DFT results

We ran PW91 on FeNiSn2 in P6/mmm, no. 191 (6 GPa) and found that its average DOS within approximately ±0.4 eV of the Fermi level is 0.674 states/eV per atom, its spin polarization around the Fermi energy is -16.79 % and its maximum local spin moment is 1.854 μB.
When Pt8Bi2Te in P4/mmm, no. 123 (3 GPa) is calculated with DFT (PBEsol), the average DOS within approximately ±0.4 eV of the Fermi level is 0.421 states/eV per atom.